{"formula": "Zn3LuN3", "sg": "#194", "case": "(0001) face", "xc": "r²SCAN", "remark": "may be polar", "surface energy [J/m2]": 1.51}
{"formula": "GdCdIn2", "sg": "Cmcm", "case": "(110) surface", "xc": "r²SCAN", "surface energy [J/m2]": 0.75}
{"formula": "Cu2HgGeTe2Se2", "sg": "C2", "case": "(001) surface", "xc": "r2SCAN+rVV10", "surface energy [J/m2]": 0.49}
{"formula": "Pd13B2", "sg": "P-1", "case": "(111) surface", "xc": "r²SCAN", "surface energy [J/m2]": 1.69}
{"formula": "GaZr", "sg": "#63", "case": "(101) face", "xc": "r²SCAN", "surface energy [J/m2]": 1.74}
{"formula": "LaAuO3", "sg": "Pbcm", "case": "(010) surface", "xc": "r²SCAN", "surface energy [J/m2]": 0.93}
{"formula": "Hg2Th", "sg": "#194", "case": "(0001) face", "xc": "r²SCAN", "surface energy [J/m2]": 1.24}
{"formula": "IrNiO4", "sg": "#13", "case": "(11-1) face", "xc": "r²SCAN", "surface energy [J/m2]": 1.09}
{"formula": "ZrAl3-type Pd3Mn", "case": "(112) face", "xc": "r²SCAN", "surface energy [J/m2]": 1.68}
{"formula": "Bi4In4Ba3", "sg": "#71", "case": "(001) face", "xc": "r2SCAN+rVV10", "surface energy [J/m2]": 0.48}
{"formula": "stannite InZn2CuS4", "case": "(102) face", "xc": "r²SCAN", "surface energy [J/m2]": 0.56}
{"formula": "AlB2-type zirconium diboride", "case": "(10-12) face", "xc": "DFT-LDA", "surface energy [J/m2]": 3.92}